First-principles data

Q: What does DFT (PBEsol) give for the (0001) surface of FeRh4Si2 (R-3m) (19.9 Å film)?
A: The magnetic moment per atom is 0.61 μB/atom.